With DFT-r2SCAN, we obtain for one extra La atom in phosphosilicate glass whose P:Si atomic ratio is 1:8 (charge state 0, ground-state site in each structural model, averaged over models) (remark: this method missed its lab check; the glass is a bond-switching model) a shortest La–X distance (X = any atom) of 2.19 Å. Calculations on interstitial La in a-SiCN:H with 39 at.% H (charge state 0, ground-state site in each structural model, averaged over models) with DFT-r2SCAN (remark: this method missed its lab check; the glass is a bond-switching model) yield a shortest La–X distance (X = any atom) of 2.32 Å. With DFT-r2SCAN, we obtain for positive (interstitial-type) Frank partial with an La interstitial in cubic Si (Fd-3m, no. 227) (Burgers vector 1/3⟨111⟩, line along ⟨110⟩, fault plane (111), core structure: 5/7 ring, with every atom fourfold, one defect per 15.4 Å of line) a distance between lanthanum and its closest atom in the bulk, charge +1 of 2.91 Å and a net charge on the lanthanum atom from Löwdin population analysis, for the bulk defect with total charge +1 of 0.60 e.